Simulation summary

- amorphous HfO$_{2}$ film with TiN(001) top and bottom electrodes, Ti atom (bonded to 5 N at 2.03 to 2.12 Å and 1 O at 2.21 Å; bonded to the added O; 4.2 Å into the electrode from the electrode's outer plane) at O on N's site (4.2 Å into the electrode from the electrode's outer plane) in a stack: LAK ΔSCF on r2SCAN geometries (remark: atoms' shifts narrowly missed their lab check; one small model of the interface; the stack has a lower, rebuilt form) ΔBE (Ti 2p, same atom, with defect minus without) -0.05 eV